DFT results

CoIrTa (P6_3/mmc, no. 194) | HISS | density of states within about 0.4 eV of the Fermi level: 0.455 states/eV per atom | shear modulus (Hill average): 166.3 GPa | Young's modulus (Hill average): 427.8 GPa | elastic constant C11: 590.8 GPa | elastic constant C12: 266.3 GPa | elastic constant C13: 169.7 GPa
Na4Ag2I5Cl (C2/m) | DFT (PBEsol) (remark: doubtful: the cell and its end members may not have kept one structure) | energy of mixing from Na2AgCl3 and Na2AgI3 in the Immm structure: 2.391 meV/atom